First-principles data

At the GGA-PBEsol level, rhombohedral HfMgO6ScY [R3, rhombohedral] shows a calculated minimum direct energy gap of 4.610 eV.

According to evGW0@r²SCAN, tetragonal Si2Sn [I-4m2, tetragonal] has a calculated minimum direct energy gap of 0.766 eV.